elementary step CH3C(C)CH* + O* → CH3C(C)C* + OH* on Ru(0001)
functional: rev-vdW-DF2
remark: not checked against measurements
reaction energy (each species adsorbed separately): 0.80 eV

clean Mo(110) surface, reaction MoOF4 → MoOF4* (between the inhibitors) at a full inhibitor layer of butanethiol (bound by BuSH → C4H9S* + ½ H2; 5.9 per nm²), less one molecule per cell,, 1.54 nm² cell
functional: r2SCAN+rVV10
remark: not checked against measurements; other bonds change too; the inhibitors move aside, over an unknown barrier
reaction energy (from the separated reactants to the adsorbed products): -3.35 eV